Within r²SCAN+rVV10, an isolated slab with 8 metal-atom layers built from bulk ferroelectric Pca21 ZrO<sub>2</sub> in the (110) orientation (polarization along c, fluorine substituted for oxygen 2:1 on both surfaces, 3 O replaced per surface per 37 Å² cell) (remark: not checked against measurements; it may have no barrier to the lower form; only metastable) is found to have a mean bond length of F bound to 1 cation (at the face with the lower vacuum level) of 1.88 Å, a mean Bader charge of F bound to 1 cation (at the face with the lower vacuum level) of -0.65 e, a mean bond distance from F to its 2 nearest-neighbor cations at the surface where the vacuum level is lower of 2.16 Å, a mean net Bader charge of F with 2 nearest-neighbor cations at the face with the lower E<sub>vac</sub> of -0.75 e, a mean bond distance from F to its 3 nearest-neighbor cations at the surface where the vacuum level is lower of 2.23 Å and a mean net Bader charge of F with 3 nearest-neighbor cations at the face with the lower E<sub>vac</sub> of -0.77 e. Within r²SCAN+rVV10, an isolated slab with 3 metal-atom layers built from bulk ferroelectric Pca21 HfO<sub>2</sub> in the (111) orientation (45 Å² surface cell, each face with 4 O replaced at 2 F per O, polar along [001], faces identified by polarization as cut) (remark: not checked against measurements; the film left that phase as it relaxed, and what it became depends on the search) is found to have a mean bond length of F bound to 1 cation (at the polarization's negative face) of 1.89 Å, a mean Bader charge of F bound to 1 cation (at the polarization's negative face) of -0.68 e, a mean cation–F bond length for 2-coordinate F on the negatively polarized surface of 2.10 Å, a mean QTAIM charge of F coordinated by 2 cations at the negative-polarization surface of -0.74 e, a mean cation–F bond length for 3-coordinate F on the negatively polarized surface of 2.27 Å and a mean QTAIM charge of F coordinated by 3 cations at the negative-polarization surface of -0.79 e.